DFT results

According to r²SCAN, OsRuN₄ [#31] (m/n superlattice, m = 2, n = 2) has a formation energy of 0.36 eV per atom. According to r²SCAN, silver indium ditelluride [#31] has a formation energy of -0.32 eV per atom. In the lab, AgInTe2 (I-42d) shows a formation enthalpy of -123 kJ/mol, or -0.3187 eV/atom. At the r²SCAN level, Pd₂AuSn [#225] shows a formation energy of -0.36 eV per atom. At the HSE06 level, CaYSeS [#123] (m/n superlattice, m = 3, n = 3) shows a formation energy of -2.14 eV per atom. At the r²SCAN level, ordered Na₂Si₀.₅Ge₀.₅O₃ [#8] (m/n superlattice, m = 2, n = 2) shows a formation energy of -2.29 eV per atom. At the r²SCAN level, ZrTa₃AlSn [#39] (m/n superlattice, m = 1, n = 1) shows a formation energy of -0.06 eV per atom. According to LAK, MgHfZr [#10] (m/n superlattice, m = 1, n = 1) (remark: doubtful: it includes the strain energy of another functional's geometry) has a formation energy of 0.04 eV per atom. According to SCAN, CoPdSi2 [P21/m] (1 + 1 superlattice) (remark: doubtful: it includes the strain energy of another functional's geometry) has a formation energy of -0.53 eV per atom.